Within r²SCAN+rVV10, the band of the O-H stretch of weakly hydrogen-bonded OH bonded to Si (3 modes per cell) at the reacting site before the step O-H* + HfCl4 → O-HfCl3* + HCl on α-quartz SiO₂(101̄0) with 7.6 vicinal silanols per nm² (supercell cross-section 1.3 nm²) (remark: not checked against measurements) is found to have an out-of-plane IR intensity per cell of 27 km/mol.